| Compound | Symmetry | Theory | Result |
|---|---|---|---|
| Al₃As₅Ga₃N | #6 | PET-MAD-S 1.6 (machine-learned potential) | Hill shear modulus 44.86 GPa; Young's modulus (Voigt–Reuss–Hill average) 112.3 GPa |
| Bi₂Ga₃Sb | #156 | PET-OMAD-S (machine-learned potential) | Hill shear modulus 19.20 GPa; Young's modulus (Voigt–Reuss–Hill average) 50.09 GPa; c11 72.16 GPa; c12 30.10 GPa; c13 25.08 GPa; c33 79.17 GPa |